crystal & symmetry & case & theory & remark & result \\
\hline
Ti3Cu4 & I4/mmm & -2.4% uniaxial strain along [001] & PBEsol & - & calculated band gap 0.00 eV \\
Hg2 Mg1 Te5 Zn2 & No. 160 & - & PBEsol & - & formation energy from the elements -0.35 eV atom⁻¹ \\
Fe5 Pd1 Pt6 & No. 65 & - & PET-OMat-S (machine-learned potential) & - & formation energy from the elements -0.22 eV atom⁻¹ \\
NaGaAsH & P63mc & - & SevenNet-l3i5 (machine-learned potential) & without LO-TO splitting & highest Γ-point phonon frequency 1308 cm-1 \\
θ-Al2Cu & I4/mcm & -1.2% biaxial strain in the (100) plane & r²SCAN & - & near-Fermi-level density of states (DOS, window half-width ≈ 0.2 eV) 0.307 states/eV per atom; ΔE vs. the undeformed cell 2.936 meV/atom; average in-plane normal stress (+ tensile, − compressive) -2.926 GPa \\
Sr4 Zn1 & No. 139 & -1.2% biaxial strain in the (100) plane & HSE06 & - & volume per atom 45.1 A^3/atom \\
Ag1 Al1 Pt1 Sc1 & No. 216 & on the lattice of ScPtCuAl & MACE-MPA-0 (machine-learned potential) & - & longitudinal wave speed cL in a polycrystal 4.885 km/s; transverse wave speed cT in a polycrystalline solid 1.955 km/s; ΘD (elastic) 263.6 K \\
Ni5Ge & Cmme & no spin & r²SCAN & - & near-Fermi-level density of states (DOS, window half-width ≈ 0.4 eV) 1.358 states/eV per atom; E − E(FM start) 11.82 meV per Ni atom \\